Calculated properties

r²SCAN run on diamond cubic Si (Fd-3m), point defect Na_i, charge +1, Td symmetry, atom: the defect's Na, with 10 Si as neighbours (remark: may depend on the cell's size and k-points) finished: maximum eigenvalue of the atom's 3×3 on-site Hessian block (all other atoms frozen) = 8.78 eV/Å², on-site force constant along the intermediate principal axis (all other atoms fixed) = 8.77 eV/Å², lowest eigenvalue of the single-atom Hessian (all other atoms frozen) = 8.73 eV/Å²
HISS run on As dangling bond (backed by one Al, one Ga and one In) near the interface of Al2O3 on As-terminated In0.5Ga0.5As(001), 1.0 Å into the In0.5Ga0.5As from interface 2, the lower As-terminated (001) face of In0.5Ga0.5As against Al2O3, total charge 0, reaction: As-H + NH3 → As-NH2 + H2 (remark: one path at one site in one model; an end point may not be fully relaxed; more than one step, with one saddle converged; not checked against measurements) finished: forward reaction barrier = 2.38 eV
TASK on r2SCAN+rVV10 geometries run on tetragonal BaTiO3(001) thin film (space group P4mm) with platinum (001) top and bottom electrodes shorted together, 17 cation planes thick, ending in BaO, fcc Pt strained to fit the film, abrupt single-domain model, with La in place of all the outermost cations at its top interface, polarized away from the top interface, reached by spontaneous reversal from the opposite polarity (remark: not checked against measurements) finished: shift of the top interface's electron barrier from the stoichiometric interface's (with the stoichiometric capacitor polarized the opposite way) = -0.01 eV
HSE06-D3(BJ)//r2SCAN+rVV10 run on amorphous SiO2 with 1.4 free OH per nm², ligand transfer O* + SOBr2 → O-SOBr* + Br*, which hands Br to a top Si atom (originally bonded to 4 O), 1.45 nm² cell (remark: not checked against measurements; a lower path may exist; one patch of a glass that a learned potential made; the barrier may be largely the molecule's release from another site; the site is in a strained three-membered ring; the surface is metastable, as it has a lower form) finished: intrinsic barrier from the adsorbed state = 1.90 eV, ΔETS (relative to the separated reactants) = 0.99 eV, activation energy of the reverse reaction = 2.21 eV, overall barrier (largest rise from any state to a later one) = 1.90 eV
HSE06 run on wurtzite AlN, Hf_Al–Zr_Al complex, charge 0, spin 1, about Cs symmetry, nucleus: Al with 4 N at 1.85 to 1.89 Å, 3.23 Å from the atom with the most spin, mean of 2 alike (remark: the ground state is unsure) finished: ²⁷Al CQ = 2.50 MHz, electric field gradient asymmetry parameter = 0.82, spin-up minus spin-down electron count in the atom's Voronoi cell = 0.009 electrons, net s-electron spin within the atom's projector augmented-wave sphere = 0.003 electrons, Np↑ − Np↓ in the atom's PAW sphere = 0.003 electrons, integrated d spin density inside the atomic PAW sphere = 0.001 electrons
a mean-field microkinetic model on rev-vdW-DF2 (worse than guessing on published processes) run on thermal ALD of Mo2N on Mo/N-terminated β-Mo2N(001) from MoO2Cl2, then H2, then NH3, doses: 10 Pa for 2 s then 100 Pa for 10 s then 100 Pa for 10 s, with 5 s purges (remark: this model missed its lab check; the model lacks some of a nitride's states, so a lack of growth may be false; saturation is unsure, as dense layers rebuild the surface; self-limited growth, off the film's composition; the cycles swing, perhaps falsely, and their mean is taken) finished: net growth per cycle (GPC) of Mo at 400 °C = 0.69 atoms/nm², net growth per cycle (GPC) of N at 400 °C = 0.69 atoms/nm²
optB88-vdW//rev-vdW-DF2 run on the reaction Ru(acac)2(CO)2* → Ru(acac)2(CO)* + CO* on Al-terminated RuAl(100) precovered with 2.5 CH3 per nm², 1.61 nm² cell, acac: acetylacetonate (remark: the same calculation in rev-vdW-DF2 missed its lab check on clean surfaces' barriers; any barrier to entering the layer is left out) finished: TS energy vs. gas-phase reactant = -3.99 eV
DD-PBE0 on HSE06 geometries run on beta-Ga2O3 (C2/m), point defect Mn_Ga, charge -1, spin 5/2, on the Ga site with 6 O at a mean 2.00 Å, about Cs symmetry, nucleus: Ga with 4 O at 1.84 Å, 3.49 Å from the atom with the most spin, mean of 2 alike finished: e²qQ/h for ⁶⁹Ga = -15.6 MHz, spin-up minus spin-down electron count in the atom's Voronoi cell = 0.002 electrons
HISS run on near-interface interstitial H atom in the Al2SiO5-on-GaN(0001) stack, 1.8 Å into the GaN from interface 1, the Ga face, (0001), of GaN against Al2SiO5, bonded to 1 N at charge +1, bonded to 1 Ga at charge -1, Fermi level at the VBM of GaN, against H2 molecules (remark: one site in one model; the H stays a proton, with its electrons on the stack's own atoms; not checked against measurements) finished: defect formation energy in charge state 0 = 2.17 eV
CCSD(T) with measured sublimation enthalpies and rev-vdW-DF2's formation energy of the solid run on reaction NiCp(NO)(g) + SiCl4(g) + 5 H2(g) → NiSi(s) + CpH(g) + 4 HCl(g) + NH3(g) + H2O(g) finished: heat of reaction at 298 K (ΔH) = -1.28 eV
B2GP-PLYP-D3(BJ)//ωB97X-D3(BJ) run on the gas-phase dissociative electron attachment e⁻ + YCl2(NiPr2) → YCl2⁻ + NiPr2 (remark: not checked against measurements) finished: minimum energy thermochemically required for the reaction at 0 K = 2.46 eV
HSE06 run on monoclinic ZrO2, point defect C_i, net spin 0 μB at charge +4 and 1 μB at charge +3, in a metastable form at charge +4 (remark: one charge is never the lowest (negative U); such energies were too low in their lab check) finished: photon energy of vertical emission on electron capture at charge +4, if radiative = 0.67 eV, vertical absorption energy for exciting an electron from the defect at charge +3 to the conduction band = 4.66 eV